First-principles data

| formula | symmetry | functional | electronic part of the relative permittivity at the r²SCAN level | experiment |
|---|---|---|---|---|
| LuBa2H3O2 | Cccm, No. 66 | DFT-r2SCAN | 4.11 | - |
| Al6CaSrLi2N8 | P42/m, No. 84 | DFT-r2SCAN | 4.59 | - |
| CaReB4 | Pbam | DFT-r2SCAN | 19.25 | - |
| Cu10Li12Te11 | C2, No. 5 | DFT-r2SCAN | 9.08 | - |
| Li3Cu(C6H4O3N)4·4H2O | P1, No. 1 | DFT-r2SCAN | 2.88 | - |
| PtZnTeO6 | P312, No. 149 | DFT-r2SCAN | 5.25 | - |
| magnesium bismuthate | P-31m, No. 162 | DFT-r2SCAN | 4.99 | - |
| Zn3CdO4 | I-42m, No. 121 | DFT-r2SCAN | 5.20 | - |
| Ba4Nb2O9 | P63/m | DFT-r2SCAN | 3.76 | - |
| Rb3Ca2F7 | I4/mmm | DFT-r2SCAN | 2.06 | - |
| Hf2CaSrO6 | Pmc21, No. 26 | DFT-r2SCAN | 4.09 | - |
| BaYCuSe3 | Cmcm | DFT-r2SCAN | 6.69 | - |
| HfZn2Rb2S5 | Cmcm, No. 63 | DFT-r2SCAN | 4.67 | - |
| Al6Sc4MgO16 | C2/m, No. 12 | DFT-r2SCAN | 3.31 | - |
| Na2Ge2Se5 | Pna21 | DFT-r2SCAN | 5.68 | - |
| TCP | P21/c, No. 14 | DFT-r2SCAN | 2.51 | - |
| LiSr2CuAs2 | Pmmn | DFT-r2SCAN | 9.17 | - |
| MgLi2O2 | P-3m1, No. 164 | DFT-r2SCAN | 2.88 | - |
| NbRbSe2 | R3m, No. 160 | DFT-r2SCAN | 11.45 | - |
| PdK2Te2 | Immm, No. 71 | DFT-r2SCAN | 7.06 | - |
| AlGaSb2 | P-4m2, No. 115 | DFT-r2SCAN | 12.25 | - |
| 2H-molybdenum ditelluride | P63/mmc, No. 194 | DFT-r2SCAN | 15.92 | electronic permittivity = 20.3 (2H, in the basal plane, infrared reflectivity) |
| chalcopyrite BeSiAs2 | - | DFT-r2SCAN | 9.63 | - |
| chalcopyrite copper aluminum sulfide | I-42d, No. 122 | DFT-r2SCAN | 5.99 | - |